Computed values

| Formula | System | Method | Remark | ⁷¹Ga C_Q [MHz] |
|---|---|---|---|---|
| amorphous In-Ga-O with In:Ga = 1:2 | Ga atom (bonded to 4 O; 3.54 Å from the defect) at interstitial H (charge -1; as a hydroxyl; nearest metals Ga at 2.5 Å, Ga at 2.6 Å, In at 2.9 Å, In at 3.1 Å and Ga at 3.3 Å) | LAK on r²SCAN geometries | such values missed their lab check; a learned potential made the glass; it may ionize in a larger cell; metals trap two of the electrons, and in HSE06 such forms are almost never as stable as charge +1 | 14.2 |